DFT results

With r²SCAN, we obtain for CoIr$_{5}$ (space group Cmmm) a shear modulus G of 204 GPa, a Young modulus of 510 GPa, a Poisson's ratio σ of 0.25, a density ρ of 20.5 g/cm3, a bulk modulus of 337 GPa and a universal elastic anisotropy index of 0.24.

With r²SCAN, we obtain for RbFeHfS$_{3}$ (space group P$\bar{1}$) an E$_{f}$ of -1.4 eV per atom.

With HSE06, we obtain for C$_{10}$H$_{8}$Br$_{2}$N$_{2}$Zn (space group C2/c) a calculated direct band gap of 3.58 eV and a calculated electronic band gap E$_{g}$ with SOC included of 3.54 eV.

Calculations on SrAu2Al (space group Pnma) with r²SCAN yield a 400–700 nm absorption cross section per volume of a sphere in water in the small-particle limit of 22 μm²/μm³ and a 700–1350 nm absorption cross section per volume of a sphere in water in the small-particle limit of 4.5 μm²/μm³.